Mo5B6 [Cmmm] ((010)-plane biaxial strain: +2%) was studied in PBEsol, where its density of states within about 0.4 eV of the Fermi level equals 0.427 states/eV per atom, its energy relative to the unstrained cell equals 14.32 meV/atom and its mean in-plane stress, positive in tension equals 11.29 GPa.
Within PBE, a sheet of BiSbSeTe2 (-3% uniaxial strain along a shortest lattice vector) is found to have an electron affinity of 4.22 eV.
Within MACE-MPA-0 (machine-learned potential), La5AlO9 [R3] is found to have a volume of 16.0 Å³ per atom.
In3P2As [Cm] (ordered Cm structure with 44% unlike-atom pairs) was studied in PBEsol+D3, where its formation energy equals -0.20 eV per atom.
Within RPBE, Al3P2As [C222] (+2.4% biaxial (001) strain at constant perpendicular cell length) is found to have a theoretical band gap of 1.50 eV.
Within vdW-DF2, ZrTiVN [P-6m2] ((0001)-plane biaxial strain: -3%) is found to have a volume of 14.6 Å³ per atom.
Within SevenNet-0 (machine-learned potential), Al2NP [P3m1] is found to have a bulk modulus of 90 GPa.
ordered GaSb0.25As0.75 [P3m1] was studied in r²SCAN, where its volume equals 24.3 Å³ per atom.
Sc4YInN6 [C2/m] was studied in LDA, where its hole mass (harmonic mean over directions) equals 0.469 m_e.
ordered LuGa0.5Al0.5O3 [R3] was studied in PBEsol+U, where its hole mass (harmonic mean over directions) equals 2.323 m_e.
wurtzite LiF (+2% biaxial (0001) strain at constant perpendicular cell length) was studied in PBEsol, where its static dielectric constant equals 4.7. Measurements on unstrained LiF (cubic, Fm-3m) find a static permittivity of 9.
Within GLLB-SC, Ga2PAs [P3m1] (+4.5% biaxial strain in the (0001) plane) is found to have an electron effective mass of 0.13 electron masses.